{"compound": "W2Si3As3S4", "space_group": "No. 174", "method": "r2SCAN+D4", "computed band gap [eV]": 1.15}
{"compound": "AlTiB2O6", "space_group": "C2/c", "method": "r2SCAN+U", "share of the positive part of the expansion at 300 K that modes with a negative Grüneisen parameter cancel, by r2SCAN+U [%]": 0.00, "mean linear thermal expansion at 300 K in the full quasi-harmonic approximation by r2SCAN+U [10⁻⁶/K]": 6.7}
{"compound": "RuAsTe(100) surface", "space_group": "No. 14", "method": "DFT (r2SCAN)", "surface energy [J/m²]": 0.87}
{"compound": "stannite CuZn2GaSe4", "method": "hybrid DFT (HSE06)", "computed least direct gap [eV]": 1.80}
{"compound": "LiMg6InO8", "space_group": "Fm-3m", "method": "r2SCANh", "density [g/cm³]": 4.28, "energy above competing phases [meV/atom]": 31}
{"compound": "lithium strontium orthophosphate", "space_group": "No. 159", "method": "r2SCAN, of the electrons alone, at long wavelengths", "birefringence": 0.007, "refractive index": 1.621}
{"compound": "Be7C2N2", "space_group": "No. 115", "method": "MPB, on r2SCAN with the gap of HSE06", "shortest wavelength at which a waveguide's dispersion is anomalous [nm]": 524}
{"compound": "GaAlS3(110) surface", "space_group": "No. 9", "method": "DFT (r2SCAN)", "remark": "may be polar", "surface energy [J/m²]": 0.53}